Calculated properties

periclase (magnesium monoxide), Ti_Mg–N_O center, charge 0, spin 1/2, about C4v symmetry, nucleus: Mg with 5 O at 2.09 to 2.14 Å and 1 N at 2.12 Å, 2.91 Å from the atom with the most spin, mean of 4 alike / HSE (remark: the isotropic part lacks core polarization) / isotropic HFCC of magnesium-25 0.37 MHz / axial component b of the ²⁵Mg hyperfine tensor (A_∥ = A_iso + 2b) -0.18 MHz